Computed values

crystal & space group & case & theory & remark & result \\
\hline
bulk InP (F-43m) in which 3.7% of the indium sites are occupied by cadmium (impurity density 7.3×10²⁰ cm⁻³) & - & periodic array of neutral dopants, at the undoped r2SCAN+rVV10 lattice, no spin-orbit coupling & TASK on r2SCAN geometries & not checked against measurements & Fermi level below the valence band edge (undoped host with as many holes in jellium) 0.204 eV \\
the second transition state in the aqueous cleavage of the Hf-O bond of Hf(OH)3-OSi(OH)3 (a cluster model of a silicate of Hf) by HCl & - & 3 further explicit waters, etchant at 1 mol/L, its parts already together, a path on which the metal first binds the new group; at this point: 2 H transfers & ωB97M-V/SMD//B3LYP-D4 & - & Hf-O Wiberg bond order (bond to the leaving group) 0.41; intrinsic atomic orbital charge on the central Hf 1.63 e; intrinsic atomic orbital charge on the leaving O -0.92 e \\
clean GaP(001)-2×4 with mixed dimers & - & reaction InCH3(g) → InCH3* (adsorption of a growth species), 2.36 nm² cell & RPBE//r2SCAN+rVV10 & not checked against measurements; a bond of the slab itself opens & adsorption energy (negative if bound) -0.92 eV \\
gaseous WBr3 & - & name: tungsten tribromide & B2GP-PLYP-D3(BJ)//ωB97X-D3(BJ) & not checked against measurements; a ground state's spin is unsure & adiabatic ionization energy 7.82 eV \\
Mo₃Al & Pm-3n, cubic & Mo_Al-V_Al pair & RPBE + transition-state theory with r2SCAN vibrations & the same calculation in r2SCAN missed its lab check on diffusion in compounds & log10 of the defect's own diffusion coefficient in cm²/s at 300 °C -30.6 \\
H⁻ formation from gaseous SiH(NH₂) by electron-induced ion-pair dissociation, leaving Si(NH₂)⁺ & - & - & CCSD(T)//ωB97X-D3(BJ) & not checked against measurements & thermochemical threshold energy at 0 K 9.31 eV \\
Br + Re system (two neutral atoms in free space) & - & lowest electronic state found, head-on collision, by centre-of-mass energy & scalar-relativistic PBE0 & not checked against measurements & distance of closest approach (at 300 eV) 0.923 Å; distance of closest approach (at 1000 eV) 0.682 Å; distance of closest approach (at 3000 eV) 0.505 Å \\
bare β-Ga2O3(010) & - & surface O atom (bonded to 4 Ga; 1.7 Å below the surface's top heavy atom; one of 4 alike) & r2SCAN+rVV10 & the surface is metastable, as it has a lower form & shortest bond length O-Ga 1.88 Å; longest bond length O-Ga 2.17 Å \\
B–N bond scission of BN* to B* + N* over the Al/Ir termination of IrAl(110) & - & - & RPBE//rev-vdW-DF2 & not checked against measurements & reaction energy (each species adsorbed separately) 0.74 eV \\
diamond-cubic Ge & Fd-3m & Br on Ge's site, charge +1 & r2SCAN + T-matrix & not checked against measurements; rough, as its electronic state depends on the k-points; rough, as an atom is too loosely held to be harmonic & resonant phonon-scattering frequency 1.3 THz \\
low-density a-InGaZnO₄ model with ρ = 5.24 g·cm⁻³ & - & Ga atom (bonded to 4 O; 3.73 Å from the defect) at interstitial H (charge +1; as a hydroxyl; nearest metals Zn at 2.5 Å, In at 2.7 Å, Ga at 3.2 Å, Ga at 3.4 Å and Zn at 3.5 Å) & LAK on r2SCAN geometries & such values missed their lab check; a learned potential made the glass & quadrupole coupling C_Q of ⁷¹Ga -13.0 MHz \\
cleavage of hydrogen from surface-bound CHCC, with CCC and H both staying adsorbed, on θ-CuAl₂(001) terminated by aluminum & - & - & optB88-vdW//rev-vdW-DF2 & not checked against measurements; the surface itself rearranges & reaction energy (each species adsorbed separately) 0.85 eV \\
sinoite (Si₂N₂O) & - & pair made of a vacancy on the O sublattice and a F dopant on an O site, charge +1, C1 but nearly Cs symmetry & PBEsol at r2SCAN's lattice & - & mean distance from F to 2 Si neighbours (for the defect's F) 1.793 Å \\
C54 TiSi₂ & Fddd, orthorhombic & B dopant on a Si site & GGA-PBEsol & not checked against measurements & change in formation energy at a hydrostatic volume change of -1.5% -85 meV; change in formation energy at a hydrostatic volume change of +1.5% 81 meV; change in formation energy at -2% biaxial strain in the (001) plane -168 meV; change in formation energy at +2% biaxial strain in the (001) plane 134 meV; change in formation energy at -1% strain under uniaxial stress along [100] -30 meV; change in formation energy at +1% strain under uniaxial stress along [100] 26 meV \\
a free-standing (100) film of 6 cation layers cut from polar orthorhombic (Pca21) Hf0.5Zr0.5O2 & - & polar axis c, Hf and Zr in alternate planes, with 2 NH3 taken up on each face per 26 Å² cell & r2SCAN on r2SCAN+rVV10 geometries & not checked against measurements; sensitive to the arrangement of H & vacuum level at the polarization's positive face minus that at its negative face -0.71 eV \\
gaseous HfCl2I & - & name: dichloroiodohafnium & ωB97M-V//ωB97X-D3(BJ) & not checked against measurements & vertical ionization energy 7.84 eV; adiabatic ionization energy 7.64 eV; adiabatic electron affinity 1.38 eV \\
O-transfer step from adsorbed CHCHCCHO to the Cu(111) surface, CHCHCCHO* → CHCHCCH* + O* & - & - & harmonic transition-state theory on RPBE//rev-vdW-DF2 & - & log10 of the forward rate constant in s⁻¹ (200 °C) -8.8; log10 of the forward rate constant in s⁻¹ (300 °C) -5.0; log10 of the forward rate constant in s⁻¹ (400 °C) -2.3; log10 of the backward rate constant in s⁻¹ (300 °C, per site at unit coverages) 4.4 \\
2H-WS₂ & - & C dopant on a W site & r2SCAN+rVV10 with HSE06 band edges & a charge may not be stable & lowest stable charge -2 e \\
Al(CH₃)₃Cl(a) + MoCl₄(a) → Al(CH₃)₂Cl(a) + Mo(CH₃)Cl₄(a) on a Mo(110) surface & - & - & harmonic transition-state theory on optB88-vdW//rev-vdW-DF2 & the same calculation in rev-vdW-DF2 missed its lab check on barriers; a pose with a barely broken bond is lower; only an estimate, as no saddle converged; a reactant or product has no intact minimum & log10 of the forward rate constant in s⁻¹ (200 °C, per site at unit coverages) 13.0; log10 of the forward rate constant in s⁻¹ (300 °C, per site at unit coverages) 13.1; log10 of the forward rate constant in s⁻¹ (400 °C, per site at unit coverages) 13.1 \\
the aqueous equilibrium [Zn(NH3)4]²⁺ + NH3 ⇌ [Zn(NH3)5]²⁺ & - & - & DLPNO-CCSD(T)/CBS//B3LYP-D4 plus ωB97M-V/SMD solvation with no outer waters & the same calculation in ωB97M-V/SMD missed its lab check; the method's mean absolute error on like measurements is 9.5 log units & log10 of the binding constant at 25 °C -2.7 \\
4H-SiC & - & pair made of an O dopant on a C site and a B dopant on a Si site, in its lowest form at each charge & HSE & not checked against measurements & relaxation volume (charge 0) -5.6 Å³; slope of the formation energy with tensile biaxial strain in the (001) plane (charge 0) 82 meV/%; slope of the formation energy with tensile strain under uniaxial stress along [100] (charge 0, minimum over orientations) -15 meV/%; slope of the formation energy with tensile strain under uniaxial stress along [100] (charge 0, maximum over orientations) 127 meV/% \\
wurtzite AlN & P6₃mc, hexagonal & Mo dopant on an Al site, charge +3 & r²SCAN & - & displacement of Mo from the lattice site 0.06 Å \\
reactant complex of the gas-phase oxygen transfer WO3 + CO → WO2 + CO2 & - & singlet & ωB97M-V//ωB97X-D3(BJ) & not checked against measurements & enthalpy at 298 K relative to the separated reactants -139.6 kJ/mol \\
asymmetrical tilt grain boundary Σ3 (44-5)/(-2-27), rotation axis [1-10], in fcc Rh & - & - & PBEsol + Landauer transport & the same calculation in r2SCAN missed its lab check & specific resistance 0.427 fΩ m²; mean electron reflection probability (incident from the (44-5) grain) 47.7 %; mean electron reflection probability (incident from the (-2-27) grain) 50.9 %; Landauer conductance per area 1.156 ×10¹⁵ S/m² \\